DFT results

Crystal  System  Theory  Remark  Result
clean (111) surface of copper  reaction C4H11O3Si* + H2 → Si(nBu)(OH)3 + H* at a full inhibitor layer of butyltrihydroxysilane (bound by Si(nBu)(OH)3 → SiC4H11O3* + ½ H2; 5.4 per nm²), 1.48 nm² cell, gas at 10 Pa  transition-state theory on optB88-vdW//r2SCAN+rVV10  r2SCAN+rVV10 missed its lab check on layers' densities and losses; may be too slow, as its settled product isn't used; other bonds change too; the reference surface relaxed to a lower form  kB T² d ln k_des/dT for the gaseous product at 250 °C 1.41 eV; decadic logarithm of the rate constant for release of the gaseous product from the surface in s⁻¹ at 250 °C 8.5
bare Ru(0001)  bis(cyclopentadienyl)dimethylhafnium adsorbed on a full inhibitor layer of aniline (bound by aniline → C6H6N* + ½ H2; 1.9 per nm²), less one molecule per cell,, 1.57 nm² cell  optB88-vdW//r2SCAN+rVV10  not checked against measurements  molecular adsorption energy, E(surface + molecule) − E(surface) − E(molecule) -1.26 eV
alpha-cristobalite SiO2(101) with a surface Cl concentration of 4.9 atoms nm⁻²  reaction MoCl5 → MoCl4* + Cl* (opening one of the surface's Si-O bonds), 1.63 nm² cell, gas at 10 Pa  transition-state theory on rev-vdW-DF2//r2SCAN+rVV10  this method missed its lab check on sticking probabilities; a lower path may exist; with estimated vibrations  log10[k(250 °C)/s⁻¹] for the adsorbed precursor state reacting -19.0
clean Mo(110) versus clean amorphous HfO2  initial uptake of Mo(CO)6 with no inhibitor, precursor at 10 Pa  transition-state theory on optB88-vdW//r2SCAN+rVV10 (no better than guessing on published processes)  r2SCAN+rVV10 missed its lab check on sticking probabilities; first steps on ideal surfaces, not a film's selectivity; one patch of a glass that a learned potential made; the limits are for a further step that takes 1 s or no time; this approach missed its lab check on selectivity; uptake on Mo(110) may be too high  lower bound on log10[r(Mo(110))/r(bare HfO2)] at 150 °C 0.0; lower bound on log10[r(Mo(110))/r(bare HfO2)] at 250 °C 0.4; lower bound on log10[r(Mo(110))/r(bare HfO2)] at 350 °C 1.1; upper limit of the common logarithm of the uptake rate on Mo(110) relative to bare HfO2 at 150 °C 3.9; upper limit of the common logarithm of the uptake rate on Mo(110) relative to bare HfO2 at 250 °C 4.1; upper limit of the common logarithm of the uptake rate on Mo(110) relative to bare HfO2 at 350 °C 4.2
amorphous HfO2 film surface with an areal OH density of 6.7/nm²  reaction O-H* + Hf(MeCp)2Me(OMe) → O-Hf(MeCp)2(OMe)* + CH4 (Hf(MeCp)2Me(OMe) = methoxo(methyl)bis(methylcyclopentadienyl)hafnium) at a full inhibitor layer of ethanol (bound by EtOH + OH* → C2H5O* + H2O; 5.9 per nm²), 1.19 nm² cell  r2SCAN+rVV10  not checked against measurements; a surface atom is drawn up, over an unknown barrier; one patch of a glass that a learned potential made  energy change of reaction from isolated reactants to adsorbed products -0.07 eV; reaction energy to the fully separated products, referenced to the separated reactants 0.13 eV
bare TiN(100)  reaction [C4H11Si]* + Ru(tmm)(CO)3 → [C4H11Si]Ru(tmm)(CO)2* + CO (Ru(tmm)(CO)3 = tricarbonyl(trimethylenemethane)ruthenium) at a full inhibitor layer of butylsilane (bound by SiH3(nBu) → SiC4H11* + ½ H2; 5.6 per nm²), 1.78 nm² cell  r2SCAN+rVV10  not checked against measurements; from a constrained structure, not a true saddle; its electronic state is in doubt; other bonds change too  barrier height measured from the adsorbed state 6.73 eV
amorphous Si3N4 with 4.3 NH2 and 4.3 NH per nm², carrying the product of RuCpEt(CO)2 → RuC9H10O2* (with new covalent bonds)  H2 adsorbed, 1.16 nm² cell  transition-state theory on HSE06-D3(BJ)//r2SCAN+rVV10  not checked against measurements; one patch of a glass that a learned potential made; the reference surface relaxed to a lower form; the slab has a lower form  log10 of the molecular desorption rate constant in s⁻¹ at 150 °C 12.8; log10 of the molecular desorption rate constant in s⁻¹ at 250 °C 12.9; log10 of the molecular desorption rate constant in s⁻¹ at 350 °C 12.9; log10 of the molecular desorption rate constant in s⁻¹ at 450 °C 12.9
bare W(110)  reaction [C4H9S]* + Ru(tmm)(CO)3 → [C4H9S]Ru(tmm)(CO)2* + CO (Ru(tmm)(CO)3 = tricarbonyl(trimethylenemethane)ruthenium) at a full inhibitor layer of butanethiol (bound by BuSH → C4H9S* + ½ H2; 6.1 per nm²), less one molecule per cell,, 1.48 nm² cell, gas at 10 Pa  transition-state theory on optB88-vdW//r2SCAN+rVV10  not checked against measurements; from a constrained structure, not a true saddle; the reference layer relaxed to a lower form; the separated products may be too high; the top may be a constrained point on the way into the layer; with estimated vibrations  log10(net TOF / s⁻¹) at 150 °C, without competing reactions -22.3; log10(net TOF / s⁻¹) at 250 °C, without competing reactions -18.3; log10(net TOF / s⁻¹) at 350 °C, without competing reactions -15.6
amorphous Al2O3 film surface with an areal OH density of 7.2/nm²  reaction MoCl5 → MoCl4* + Cl* at a full inhibitor layer of benzoic acid (bound by PhCOOH + OH* → C7H5O2* + H2O; 4.5 per nm²), less one molecule per cell,, 1.11 nm² cell, gas at 10 Pa  transition-state theory on r2SCAN+rVV10  not checked against measurements; a product has no bond to the surface, and might desorb; a surface atom is drawn up, over an unknown barrier; from a constrained structure, not a true saddle; one patch of a glass that a learned potential made; the product can fall back, so it assumes a further step that takes 1 s; the slab has a lower form; with estimated vibrations  log10(net TOF / s⁻¹) at 250 °C, without competing reactions -8.2; log10(net TOF / s⁻¹) at 400 °C, without competing reactions -7.1; log10(net TOF / s⁻¹) at 550 °C, without competing reactions -8.0
clean (0001) surface of cobalt  reaction [C2H3O2]* + CoCp2 → C5H5* + [C2H3O2]Co(C5H5)* (CoCp2 = bis(cyclopentadienyl)cobalt) at a full inhibitor layer of acetic acid (bound by AcOH → C2H3O2* + ½ H2; 6.8 per nm²), 1.47 nm² cell  optB88-vdW//r2SCAN+rVV10  not checked against measurements; a structure isn't fully relaxed; from a constrained structure, not a true saddle; its electronic state is in doubt  barrier height measured from the adsorbed state 3.76 eV